| Formula | Theory | Remark | E_diss at 0 K [eV] |
|---|---|---|---|
| the gas-phase dissociation AlH2(OiPr)⁻ → AlH(OiPr)⁻ + H | ωB97M-V//ωB97X-D3(BJ) | not checked against measurements | 2.43 |